Calculated properties

When a substitutional As impurity at the O site in ordered inverse spinel SnZn2O4 [P4122] (Wyckoff site 8d, coordinated by 3 Zn and 1 Sn at an average distance of 2.04 Å) is calculated with r²SCAN, the r_min(As–Zn), charge state q = 0 is 2.29 Å, the As dopant offset from the lattice site at q = 0 is 0.41 Å, the r_min(As–Zn), charge state q = -1 is 2.26 Å and the As dopant offset from the lattice site at q = -1 is 0.39 Å. We ran r²SCAN on a substitutional As impurity at the Zn site in ordered Mg0.25Zn0.75Se [P-43m] (ordered alloy) and found that its r_min(As–Zn), charge state q = -1 is 2.50 Å and its As dopant offset from the lattice site at q = -1 is 0.86 Å.